{"formula": "Ca2GaGe3", "sg": "Fmmm", "xc": "r²SCAN", "imaginary part of the interband dielectric function at 3 eV": 10, "imaginary part of the interband dielectric function at 5 eV": 6.9}
{"formula": "Ca5Ag2Ga", "sg": "I4/mcm", "xc": "r²SCAN", "imaginary part of the interband dielectric function at 0.5 eV": 68, "imaginary part of the interband dielectric function at 0.75 eV": 47, "imaginary part of the interband dielectric function at 1 eV": 35, "imaginary part of the interband dielectric function at 1.25 eV": 27, "imaginary part of the interband dielectric function at 1.5 eV": 17, "imaginary part of the interband dielectric function at 2 eV": 9.5}
{"formula": "Pd9Al2Sn", "sg": "P4/mmm", "xc": "r²SCAN", "imaginary part of the interband dielectric function at 3 eV": 13, "imaginary part of the interband dielectric function at 5 eV": 5.7}
{"formula": "Sr2IrAl3", "sg": "P63/mmc", "xc": "r²SCAN", "imaginary part of the interband dielectric function at 0.5 eV": 46, "imaginary part of the interband dielectric function at 0.75 eV": 22, "imaginary part of the interband dielectric function at 1 eV": 25, "imaginary part of the interband dielectric function at 1.25 eV": 18, "imaginary part of the interband dielectric function at 1.5 eV": 17, "imaginary part of the interband dielectric function at 2 eV": 16}